Simulation summary

Crystal	Case	Theory	Remark	out-of-plane IR intensity per cell [km/mol]
α-cristobalite SiO$_2$(101) surface with 4.9 single silanol groups per nm²	band of the torsion of OH bonded to Si (mixed with the bend of OH bonded to Al; one mode per cell) at the reacting site before the step Al-O-H* + Hf(NMe2)4 → Al-O-Hf(NMe2)3* + HNMe2 (earlier: AlMe3 monomer binds at O-H and loses Me as CH4, then H2O replaces the grafted group's Me with OH, releasing CH4 (twice)), supercell cross-section 1.6 nm²	r2SCAN+rVV10	not checked against measurements	5.9